An O atom (bonded to 2 In, 1 Ga and 1 Zn; 3.41 Å from the defect) at an O vacancy holding one H (charge -1; as H on metal; the missing O was bonded to 1 Ga and 3 Zn; nearest metals Zn at 2.0 Å, Ga at 2.0 Å, In at 2.1 Å, Zn at 2.8 Å and Ga at 2.9 Å) in amorphous phase of InGaZnO4 (3 K/ps quench) was studied in r²SCAN (remark: not checked against measurements; a learned potential made the glass; metals trap two of the electrons, and in HSE06 such forms are almost never as stable as charge +1; without the cell's charged background, about 0.2 eV higher per unit of positive charge; with the core hole its sign may differ), where its O 1s XPS binding energy shift (initial-state approximation) referenced to the mean of all O sites in the defect-free film equals -0.17 eV and its initial-state contribution to the O 1s binding energy shift, referenced to the same atom with no defect present equals 0.06 eV.